Computed values

## YFe₂SiP in I4mm
r²SCAN results
resistivity × MFP, worst axis: 31.1 ×10⁻¹⁶ Ω m²

## BaCoSb₂ in Cmcm
r²SCAN+rVV10 results
Fermi-level DOS projected onto Ba 5d orbitals (per eV per Ba atom): 0.23
Fermi-level DOS projected onto Co 3d orbitals (per eV per Co atom): 0.93
Fermi-level DOS projected onto Sb 5s orbitals (per eV per Sb atom): 0.029
Fermi-level DOS projected onto Sb 5p orbitals (per eV per Sb atom): 0.30

## KFe3F9 in Amm2
r²SCAN+U results
calculated E_gap: 0.6 eV

## Ag₅Zn₂F₁₂ in C2/m
r²SCAN results
energy offset ΔE to the next same-spin valence band: 0.00 eV

## Si(NH₂)₂F₂ in C2/m
r²SCAN+rVV10 results
electron DOS effective mass: 0.50 m_0
conduction band effective density of states N_c at room temperature: 8.8e+18 cm^-3
energy of the next conduction band above the lowest one: 1.69 eV
m_h: 1.3 m_0
effective hole mass for density of states calculations: 7.6 m_0
effective density of states in the valence band at room temperature: 5.2e+20 cm^-3

## ScCo₄Pd in F-43m
r²SCAN results
G-modulus: 68.6 GPa
Young's modulus: 181 GPa
Poisson ratio (ν): 0.32
crystallographic density D_x: 8.23 g/cm^3
bulk modulus B: 167 GPa
A_U: 0.11

## TiVS3 in R-3
r²SCAN results
magnetic moment per atom: 0.0 μB per atom

## Sn₂OF₂ in P2₁/m
r²SCAN+rVV10 results
remark: elastically unstable
stiffness coefficient c11: 23.9 GPa
stiffness coefficient c12: -0.2 GPa
stiffness coefficient c13: 15.1 GPa
stiffness coefficient c22: 68.7 GPa
stiffness coefficient c23: 39.4 GPa
stiffness coefficient c33: 64.3 GPa

## TiPdPb in F-43m
r²SCAN shifted to the HSE06 gap results
direct absorption coefficient at 589 nm: 94 per μm
ideal solar cell efficiency for a 0.5 μm thick absorber with direct absorption only: 8.2 %

## AcUHfO₆ in P-31c
r²SCAN+U results
volume per atom: 16 A^3/atom

## Sm(OH)₂Br in P2₁/m
r²SCAN+rVV10 shifted to the HSE06 gap results
static index of refraction (electronic only): 1.91
ε_∞: 3.65
index of refraction n for 589 nm light: 1.94
static electronic birefringence: 0.050
Δn at 589 nm: 0.052
Abbe number: 42

## Sc₃SiSe in P2₁/m
r²SCAN results
Fermi-level DOS projected onto Sc 3d orbitals (per eV per Sc atom): 1.10
Fermi-level DOS projected onto Si 3p orbitals (per eV per Si atom): 0.13
Fermi-level DOS projected onto Se 4p orbitals (per eV per Se atom): 0.053

## Pt₉Cu₂Au in P4/mmm
r²SCAN results
ΔH_f: -0.1 eV/atom

## ordered Ni₃Ge₀.₂Si₀.₈ in P4/mmm
r²SCAN results
spontaneous magnetization: 0.028 T
spin polarization at the Fermi level: -31 %

## Ti₅Fe₄In in P4/mmm
r²SCAN results
color coordinate L*: 76
color coordinate a*: 0.00
yellowness (b*): 2
CIELAB chroma: 2

## PtCu₆Ag in P4/mmm
r²SCAN results
color coordinate L*: 85
color coordinate a*: 1
yellowness (b*): 8
CIELAB chroma: 8